DFT results

[HSE06 ΔSCF on r2SCAN+rVV10 geometries] (0001) surface of β-Si3N4 with NH2 and NH coverages of 6.0 and 6.0 nm⁻², N atom (in C6H19HfN4; bonded to 2 H and N; accepting an H bond from N) of the adsorbed product of the step N-Hf(NEtMe)3* + N2H4 → N-Hf(NEtMe)2(NHNH2)* + HNEtMe (earlier: Hf(NEtMe)4 binds at N-H and loses NEtMe as HNEtMe), coverage 0.67 per nm² (remark: not checked against measurements; the product may have lower forms): chemical shift ΔEb of the nitrogen 1s binding energy relative to nitrogen bonded to 2 hydrogen atoms and to nitrogen in N2H4 vapour = -2.13 eV